First-principles data

YSe<sub>3</sub> [C2] by r²SCAN+rVV10 => hole mass (at 9° from [10−1]) 1.9 m_e, hole mass (along b) 2.2 m_e, hole mass (at 22° from the normal to the ab plane) 2.7 m_e
TiNpCdO<sub>6</sub> [P-31c] by r2SCAN => hole mass (in the ab plane) 42 m_e, hole mass (along c) 18 m_e
Yb<sub>2</sub>(C<sub>2</sub>O<sub>4</sub>)(HPO<sub>3</sub>)<sub>2</sub>·4H<sub>2</sub>O [P-1] by r2SCAN => hole mass (at 21° from [1−10]) 3.4 m_e, hole mass (at 20° from [111]) 7.7 m_e, hole mass (at 18° from [01−1]) 24 m_e
C<sub>9</sub>H<sub>10</sub>ClFO<sub>2</sub>S [P-1] by r²SCAN+rVV10 => hole mass (at 16° from b) 4.8 m_e, hole mass (at 22° from a) 32 m_e, hole mass (at 17° from the normal to the ab plane) 47 m_e